Compound, Symmetry, Functional, Zero-frequency electronic refractive index, Electronic contribution to the dielectric constant, n(589 nm), Birefringence in the long-wavelength limit, Birefringence at 589 nm, Direct absorption onset at α = 1 μm⁻¹ [eV]
Sr2CaAsCl3, P4/mmm, r2SCAN+rVV10 shifted to the HSE06 gap, 2.01, 4.05, 2.19, 0.038, 0.082, 2.40